Computed values

Q: What does r2SCAN give for Hf on Al's site next to Hf on Al's site in θ-Al2O3 in C2/m (in its lowest form at each charge) (remark: not checked against measurements)?
A: The (+/0) level relative to the valence band maximum is 4.38 eV, the linear pressure coefficient of ε(+1/0) − E_VBM is -7 meV/GPa and the pressure coefficient of E_C − ε(+1/0) is 52 meV/GPa.